Computed values

* MgLaSn [P31m], neutral Sn vacancy (next to 3 La and 6 Mg), 27-atom cell, from the pure elements: PBEsol formation energy 2.1 eV
* TiAl2 [Pmmn], neutral H at an interstitial site (H_i), 24-atom host supercell, Al-rich regime: TPSS (remark: doubtful: it includes the strain energy of another functional's geometry) formation energy -0.6 eV
* Ti5Pt5Ge3Si2 [Imm2], neutral vacant Pt site (Va_Pt) (site 2 of 3), 30 atoms per supercell, pure elements as reference: r²SCAN-L (remark: doubtful: it includes the strain energy of another functional's geometry) formation energy 3.0 eV
* YRhPt [Imma], neutral Rh vacancy, 36-atom cell, from the pure elements: HSE06 (remark: doubtful: it includes the strain energy of another functional's geometry) formation energy 2.2 eV
* Sc6Se5S [C2/m], neutral Sc-on-Se antisite (site 2 of 3), 36-atom cell, from the pure elements: HSE06 (remark: doubtful: it includes the strain energy of another functional's geometry) formation energy 6.8 eV
* Cu2Ge [P4/nmm], neutral interstitial Ge (Ge_i), 24-atom host supercell, Cu-rich regime: r²SCAN+D3(BJ)-ATM (remark: doubtful: the cell, or its vacuum, may be too small for this result) formation energy 1.1 eV
* In2Ga3BAs6 [Pmm2], neutral Ga on the In site (Ga_In) (site 1 of 2), 24 atoms per supercell, pure elements as reference: r²SCAN+SOC (remark: doubtful: it includes the strain energy of another functional's geometry) formation energy -0.3 eV
* Rh6PtGa [C2/m], neutral Ga on the Pt site (Ga_Pt), 32 atoms per supercell, pure elements as reference: HSE06 (remark: doubtful: it includes the strain energy of another functional's geometry) formation energy -1.9 eV
* TaPtSe2Te2 [P-3m1], neutral vacant Se site (Va_Se), 24 atoms per supercell, pure elements as reference: r²SCAN+rVV10 formation energy 2.2 eV
* Cd2GeSe4 [I-4], neutral O at an interstitial site (O_i), 35 atoms per supercell, pure elements as reference: r²SCAN formation energy -0.5 eV
* IrRhZnSi [F-43m], neutral Zn on the Si site (Zn_Si), 64 atoms per supercell, pure elements as reference: PBEsol formation energy -0.1 eV
* MgSnO2 [Aem2], neutral vacant O site (Va_O) (5-fold site), 32 atoms per supercell, pure elements as reference: r²SCAN (remark: doubtful: it includes the strain energy of another functional's geometry) formation energy 5.8 eV
* InSn3Te4 [P4/mmm], neutral Te vacancy (next to 6 Sn), 32-atom cell, from the pure elements: PBEsol formation energy 1.9 eV
* LuScHfO5 [Cmc2_1], neutral vacant O site (Va_O) (site 1 of 5), 32 atoms per supercell, pure elements as reference: r²SCAN formation energy 6.9 eV
* Mg3MoO6 [R-3], neutral interstitial Mg (Mg_i), 40 atoms per supercell, pure elements as reference: vdW-DF (remark: doubtful: it includes the strain energy of another functional's geometry) formation energy 0.4 eV
* Ir3RhIn4 [I4/mmm], neutral N at an interstitial site (N_i), 32 atoms per supercell, pure elements as reference: r²SCAN formation energy 3.3 eV
* B6P3AsSb2 [Cm], neutral P-on-B antisite (next to 4 P), 36-atom cell, from the pure elements: LDA (remark: doubtful: it includes the strain energy of another functional's geometry) formation energy 2.1 eV
* Sc4Sb3Se [Cmmm], neutral Sb on the Sc site (Sb_Sc) (next to 4 Sb and 2 Se), 32 atoms per supercell, pure elements as reference: PBEsol formation energy 3.2 eV
* Laves phase RbBi2, neutral vacant Rb site (Va_Rb), 24-atom host supercell, Bi-rich regime: PBEsol (remark: doubtful: the k-mesh, or the interpolation on it, may be too coarse) formation energy 0.7 eV
* Ba3LaSn2O9 [P-3m1], neutral O vacancy (6-fold site), 30-atom cell, from the pure elements: r²SCAN formation energy -0.2 eV
* Yb2O2S [P-3m1], neutral vacant Yb site (Va_Yb), 30 atoms per supercell, pure elements as reference: PBEsol formation energy 9.8 eV
* Y2Ge [P31m], neutral Y vacancy (12-fold site), 27-atom cell, Y-rich: OFR2 (remark: doubtful: it includes the strain energy of another functional's geometry) formation energy 1.6 eV
* ordered MoS1.5Te0.5 [P2/m], neutral vacant S site (Va_S) (site 3 of 3), 24 atoms per supercell, pure elements as reference: LDA (remark: doubtful: it includes the strain energy of another functional's geometry) formation energy 3.5 eV
* NbPt [P4/mmm], neutral vacant Pt site (Va_Pt), 32-atom host supercell, Nb-rich regime: r²SCAN formation energy 2.2 eV